Calculated properties

| crystal | case | theory | remark | result |
|---|---|---|---|---|
| a-InGaO (In:Ga = 3:1) | O atom (neighbours In at 2.12 Å (which has 5 O), In at 2.12 Å (6 O), In at 2.18 Å (5 O); 2.54 Å from the defect) at an O vacancy holding one H (charge +1; as H on metal; the missing O was bonded to 3 In and 1 Ga; nearest metals Ga at 2.0 Å, In at 2.1 Å, In at 2.2 Å, In at 2.4 Å and In at 3.6 Å) | HSE06 on r2SCAN geometries | such values missed their lab check; a learned potential made the glass | ¹⁷O C_Q 5.37 MHz; asymmetry ηQ of the quadrupole coupling tensor 0.78 |
| amorphous In-Ga-Zn oxide (In:Ga:Zn = 3:2:1) | O atom (bonded to 1 In, 1 Ga and 1 Zn; 3.98 Å from the defect) at an O vacancy holding one H (charge -1; as H on metal; the missing O was bonded to 2 In, 1 Ga and 1 Zn; nearest metals Zn at 1.8 Å, Ga at 2.0 Å, In at 2.2 Å, In at 2.6 Å and In at 3.3 Å) | LAK on r2SCAN geometries | such values missed their lab check; a learned potential made the glass; it may ionize in a larger cell; metals trap two of the electrons, and in HSE06 such forms are almost never as stable as charge +1; includes a lasting rearrangement of the glass | ¹⁷O C_Q 6.21 MHz |
| a-GaZnO (Ga:Zn = 1:5) | O atom (bonded to 2 Ga and 2 Zn; 2.59 Å from the defect) at an O vacancy holding one H (charge -1; as H on metal; the missing O was bonded to 1 Ga and 3 Zn; nearest metals Ga at 1.6 Å, Zn at 1.8 Å, Zn at 2.1 Å, Zn at 2.7 Å and Ga at 3.2 Å) | r2SCAN meta-GGA | such values missed their lab check; a learned potential made the glass; metals trap two of the electrons, and in HSE06 such forms are almost never as stable as charge +1; the sign means little, as η is near 1 | ¹⁷O C_Q 2.39 MHz; asymmetry ηQ of the quadrupole coupling tensor 0.91 |
| amorphous InGaZnO_x (In/Ga/Zn molar ratio 1/4/1) | O atom (bonded to 3 Ga; 2.67 Å from the defect) at an O vacancy holding two H (charge +2; as one H on metal and a hydroxyl; the missing O was bonded to 2 Ga and 1 Zn; nearest metals Ga at 1.8 Å, Ga at 1.9 Å, Zn at 2.6 Å, Ga at 2.9 Å and Ga at 3.7 Å) | LAK on r2SCAN geometries | such values missed their lab check; a learned potential made the glass | ¹⁷O C_Q 5.67 MHz |
| a-InZnO (In:Zn = 5:1) | O atom (bonded to 3 In; 3.08 Å from the defect) at an O vacancy with one H 2.1 Å away (charge -1; as H on metal; the missing O was bonded to 3 In; the metals nearest to the vacant site are In at 1.7 Å, In at 1.8 Å, In at 2.2 Å, In at 3.6 Å and In at 3.9 Å) | LAK on r2SCAN geometries | such values missed their lab check; a learned potential made the glass; the structure isn't a minimum in HSE06; metals trap two of the electrons, and in HSE06 such forms are almost never as stable as charge +1 | ¹⁷O C_Q 5.46 MHz |
| amorphous In-Ga-Zn oxide (In:Ga:Zn = 3:1:2) | O atom (bonded to 2 In and 2 Zn; 3.76 Å from the defect) at an O vacancy with one H 4.4 Å away (charge -1; as H on metal; the missing O was bonded to 3 In; the metals nearest to the vacant site are In at 1.5 Å, In at 2.2 Å, Ga at 2.5 Å, In at 2.7 Å and In at 3.5 Å) | r2SCAN meta-GGA | such values missed their lab check; a learned potential made the glass; it may ionize in a larger cell; metals trap two of the electrons, and in HSE06 such forms are almost never as stable as charge +1; includes a lasting rearrangement of the glass | ¹⁷O C_Q -2.50 MHz; asymmetry ηQ of the quadrupole coupling tensor 0.87 |
| amorphous InGaZnO_x (In/Ga/Zn molar ratio 2/1/1) | O atom (bonded to 2 Ga and 1 Zn; to 2 Ga and 2 Zn without the defect; 2.45 Å from the defect) at an O vacancy holding two H (charge +2; as one H on metal and a hydroxyl; the missing O was bonded to 1 In, 2 Ga and 1 Zn; nearest metals Ga at 1.7 Å, Zn at 2.0 Å, In at 2.2 Å, Ga at 2.9 Å and In at 3.8 Å) | r2SCAN meta-GGA | such values missed their lab check; a learned potential made the glass | ¹⁷O C_Q 4.90 MHz; asymmetry ηQ of the quadrupole coupling tensor 0.48 |
| a-GaZnO (Ga:Zn = 1:2) | O atom (bonded to 3 Zn; 3.26 Å from the defect) at interstitial H (charge +1; as a hydroxyl; nearest metals Zn at 2.3 Å, Zn at 2.4 Å, Ga at 2.6 Å, Zn at 2.7 Å and Zn at 3.1 Å) | LAK on r2SCAN geometries | such values missed their lab check; a learned potential made the glass; includes a lasting rearrangement of the glass | ¹⁷O C_Q 4.45 MHz |
| amorphous Ga2O3 | O atom (bonded to 3 Ga at 1.84 to 1.91 Å), defect-free, quenched sample 7 | LAK on r2SCAN geometries | such values missed their lab check; a learned potential made the glass | ¹⁷O C_Q 4.94 MHz |
| a-InGaO (In:Ga = 1:1) | O atom (bonded to 2 In and 1 Ga; 3.95 Å from the defect) at an O vacancy holding one H (charge -1; as H on metal; the missing O was bonded to 1 In and 2 Ga; nearest metals Ga at 2.0 Å, Ga at 2.2 Å, In at 2.3 Å, In at 2.8 Å and In at 3.5 Å) | r2SCAN meta-GGA | such values missed their lab check; a learned potential made the glass; metals trap two of the electrons, and in HSE06 such forms are almost never as stable as charge +1; includes a lasting rearrangement of the glass | ¹⁷O C_Q 5.26 MHz; asymmetry ηQ of the quadrupole coupling tensor 0.22 |
| a-InZnO (In:Zn = 1:3) | O atom (bonded to 1 In and 3 Zn; 3.01 Å from the defect) at an O vacancy holding two H (charge 0; as two H on metals; the missing O was bonded to 4 Zn; nearest metals Zn at 1.7 Å, Zn at 2.0 Å, Zn at 2.5 Å, Zn at 3.1 Å and Zn at 3.4 Å) | r2SCAN meta-GGA | such values missed their lab check; a learned potential made the glass; includes a lasting rearrangement of the glass | ¹⁷O C_Q -2.93 MHz; asymmetry ηQ of the quadrupole coupling tensor 0.66 |
| amorphous Ga-Zn oxide (Ga:Zn = 1:1) | O atom (bonded to 2 Ga and 2 Zn; to 2 Ga and 1 Zn without the defect; 3.30 Å from the defect) at interstitial H (charge +1; as a hydroxyl; nearest metals Ga at 2.4 Å, Zn at 2.6 Å, Zn at 2.6 Å, Ga at 2.6 Å and Zn at 2.7 Å) | r2SCAN meta-GGA | such values missed their lab check; a learned potential made the glass | ¹⁷O C_Q 3.31 MHz; asymmetry ηQ of the quadrupole coupling tensor 0.45 |